DFT results

In4SnTeBr4 (P-4m2)
functional: HSEsol
formation energy per atom: -0.6 eV atom⁻¹

hexagonal Y2O2S (P-3m1)
functional: r²SCAN
modulus of rigidity: 71 GPa
elastic modulus (E): 179 GPa

K2MnCl5 (Pnma)
functional: r²SCAN+U
formation energy per atom: -1.8 eV atom⁻¹

BaMnSbAs (Imm2)
functional: r²SCAN
calculated smallest direct gap: 0.33 eV

Ta3B2 (P4/mbm)
functional: GGA-PBE
bulk elastic modulus: 262 GPa

ErAl3O6 (C2/c)
functional: GGA-PBE
remark: 4f moments left out
net magnetization: 0.0 μB per atom

ordered CsI0.75Cl0.25 (Pmmm)
functional: r²SCAN+rVV10
cell volume per atom: 44 Å3/atom

YbCo6Ge6 (P6/mmm)
functional: PBEsol with Hubbard-I f levels
calculated energy gap within Hubbard-I (either gapless or with a 4f level as a gap edge): 0.0 eV

InNbO3 (P1), no spin
functional: r²SCAN
calculated smallest direct gap: 1.26 eV

Fe(OH)2F (C2)
functional: r²SCAN
net magnetization: 0.0 μB per atom

NaLiMgS2 (P3m1)
functional: r²SCANh
calculated smallest direct gap: 4.16 eV
D_calc: 2.03 g/cc
energy relative to the most stable decomposition products: -13 meV/atom

YCuTeSe (P3m1)
functional: r²SCAN
cell volume per atom: 26 Å3/atom